DFT results

1. Na4Mn4PAs3 in P4mm, +1.6% biaxial strain in the (100) plane: DFT-PBEsol magnetization M 0.0 μB/atom
2. FeCoNi2 in Pmm2: RPBE magnetization M 1.4 μB/atom
3. N5 Ta1 Ti2 V1 Zr1 in Imm2, -1.5% [001] uniaxial strain: DFT-PBE magnetization M 0.1 μB/atom
4. B20 MnSi: DFT-PBEsol magnetization M 0.5 μB/atom; vs experiment: saturation moment per atom 0.2 μB (magnetization measurement)
5. layered perovskite Sr₂VO₄, -1.5% equibiaxial strain in (110): vdW-DF-cx magnetization M 0.1 μB/atom
6. IrCoAgAl intermetallic in F-43m: DFT-r2SCAN magnetization M 0.4 μB/atom
7. potassium cobalt manganese fluoride (KCoMnF₆) in Imma: PBE+U magnetization M 0.8 μB/atom
8. zinc manganese oxide (ZnMn₃O₇) in R-3: DFT-PBEsol magnetization M 0.8 μB/atom
9. VHf intermetallic in Pm-3m: SCAN (remark: not the ground state) magnetization M 1.4 μB/atom
10. Ni2 O8 Sb1 V3 in C2: PBE+U magnetization M 0.0 μB/atom
11. barium strontium cobalt oxide (BaSrCoO₃) in C2/c: DFT-r2SCAN magnetization M 0.0 μB/atom
12. CoPd3 in Pm-3m: DFT-PBEsol magnetization M 0.8 μB/atom; vs experiment: CoPd3 (phase not stated): saturation moment per atom 0.84 μB
13. niobium iron carbide (Nb₄FeC₃) in P6₃/mmc: DFT-PBE magnetization M 0.2 μB/atom
14. cobalt nickel boride (CoNi₃B₂) in Fmm2, -2% [001] uniaxial strain: DFT-PBEsol magnetization M 0.1 μB/atom
15. MnAl in Pm-3m, on the lattice of MnPt: WC magnetization M 1.3 μB/atom
16. Mn2IrCu in C2/m: DFT-PBE magnetization M 0.0 μB/atom
17. L11 NiCu in R-3m: DFT-PBE (remark: doubtful) magnetization M 0.1 μB/atom
18. GeCrTe3, sheet, +4% biaxial strain in its plane: DFT-PBEsol magnetization M 0.6 μB/atom
19. barium cobalt arsenide (BaCo₂As₂) in I4/mmm: DFT-PBE magnetization M 0.1 μB/atom
20. manganese cadmium telluride (MnCdTe₂) in R3m, under 1 GPa pressure: DFT (LDA) (remark: not the ground state) magnetization M 1.2 μB/atom
21. VCo2Ge in Fm-3m: DFT-PBE magnetization M 0.7 μB/atom
22. iron gallium telluride (FeGa₂Te₄) in P-42m, -1% equibiaxial strain in (001): DFT (LDA) magnetization M 0.0 μB/atom
23. Br3 Cl3 Cs2 Cu2 in Cm, uniaxially strained by +1.6% along [010], zero transverse strain: DFT-PBEsol (remark: doubtful) magnetization M 0.2 μB/atom
24. lithium chromium iron oxide (Li₅Cr₂Fe₅O₁₂) in C2: DFT-r2SCAN magnetization M 0.5 μB/atom